Calculated properties

* Sc2Te3 (scandium telluride) [C2/m], (10-1) facet, Sc2Te3 termination above Sc2Te3: r2SCAN+rVV10 surface energy 0.51 J/m2
* Y5MgCu4 [P4/mmm], (101) surface, ending in half a plane of YMg over Y: r2SCAN surface energy 1.45 J/m2
* Ag2Sn3Se4 (silver tin selenide) [C2/m], (110) facet, Sn termination above AgSe: r2SCAN+rVV10 surface energy 0.39 J/m2
* InTe2Se [P2_1/m], (10-1) facet, Te (out of TeSe) termination above Se (out of TeSe) and Te: r2SCAN+rVV10 surface energy 0.40 J/m2
* BaCuScTe3 (barium copper scandium telluride) [Cmcm], (130) facet, Cu termination above Ba: r2SCAN+rVV10 surface energy 0.48 J/m2
* SrMgSi [Pnma], (101) surface, ending in SrSi over Sr: r2SCAN surface energy 0.73 J/m2
* Sc4Se3S2 [C2/m], (101) facet, Sc4Se3S2 termination above Sc4Se3S2: r2SCAN surface energy 0.53 J/m2
* CoFeO(PO4) [Pnma], (010) facet, a half layer of Co termination above O: r2SCAN+U surface energy 1.12 J/m2